First-principles data

| formula | space group | method | average volume per atom [Å3/atom] |
|---|---|---|---|
| ZnGa2S4 | P-3m1, #164 | HSE06+D3 | 20 |